1. polar orthorhombic (Pca21) HfO2 with Ba on 6.25% of the cation sites and compensating vacancies on 3.12% of the O sites, (111) film at 0% biaxial strain, one quasi-random Hf30Ba2O62 cell, uniform polarization reversal with oxygen crossing the cation planes, through Pbcm: HSE06 on r²SCAN+rVV10 geometries (remark: not checked against measurements) transition-state energy for polarization switching, relative to the initial polar state 157.8 meV per formula unit
2. clean MgO(100) surface, ordered monolayer of the phosphonic acid C6H7O3P (R-PO(OH)2 → RPO3H* + H*, R = phenyl, H* on a surface anion), 3.25 molecules per nm², 2 per cell: rev-vdW-DF2 (remark: this kind of calculation missed its lab check; such tilts were far too large) average angle between the molecular tails and the surface normal 39 °
3. reaction Ni(iPr-dad)2* → Ni(CH3CH(CH3)NCHCHNC(CH3)CH3)(iPr-dad)* + H* on Ni/Si-terminated NiSi(111) precovered with 2.6 Si per nm², 1.54 nm² cell, iPr-dad: 1,4-diisopropyl-1,4-diazabutadiene: r²SCAN+rVV10//rev-vdW-DF2 (remark: the same calculation in rev-vdW-DF2 missed its lab check on clean surfaces' barriers; DFT didn't follow the whole path) forward activation barrier from the adsorbed reactant 0.56 eV, energy of the activated complex relative to the reactant in the gas phase -1.25 eV
4. amorphous In-Ga-Zn-O (In:Ga:Zn = 3:2:1), In atom (bonded to 6 O; 3.90 Å from the defect) at interstitial H (charge -1; as H on metal; nearest metals In at 1.8 Å, In at 2.2 Å, Zn at 2.8 Å, In at 3.2 Å and Ga at 3.4 Å): LAK on r²SCAN geometries (remark: such values missed their lab check, which had only other elements; a learned potential made the glass; usually not the lowest form at this charge) ¹¹⁵In NMR quadrupolar coupling parameter C_Q 349 MHz